Calculated properties

Formula	Case	Theory	Remark	Nuclear quadrupole coupling constant C_Q of ¹⁷O [MHz]
underdense amorphous InGaZnO4 of density 5.53 g/cm³	O atom (bonded to 1 In, 1 Ga and 1 Zn; 1.69 Å from the defect) at interstitial H (charge +1; as a hydroxyl; nearest metals Zn at 2.4 Å, Ga at 2.5 Å, Ga at 2.5 Å, In at 2.6 Å and In at 3.0 Å)	LAK on r2SCAN geometries	such values missed their lab check; a learned potential made the glass	5.47